{"compound": "KYGe2Cl8", "space_group": "P-1", "method": "r2SCAN+rVV10", "number of electrons in occupied 3p states per Cl atom": 5.4, "occupied Cl 3p band centre relative to the VBM [eV]": -2.05}